Computed values

When the zincblende aluminum monophosphide (110) surface [F-43m] (7.7 Å slab) is calculated with revPBE+D3(BJ), the VBM depth below vacuum is 5.82 eV.